{"formula": "MgMo2Ni3", "sg": "P4/mmm", "xc": "r2SCAN", "density of states within about 0.4 eV of the Fermi level [states/eV per atom]": 0.764}
{"formula": "Sc6As2Te3Se", "sg": "#2", "case": "Cl replacing Te (site 1 of 2), 1 of 9 replaced", "xc": "r2SCAN", "lattice constant a [Å]": 3.973, "lattice constant b [Å]": 8.084, "lattice constant c [Å]": 9.011, "mean distance from the doped site to its 6 nearest neighbours [Å]": 3.032, "change in volume per atom [%]": -0.730}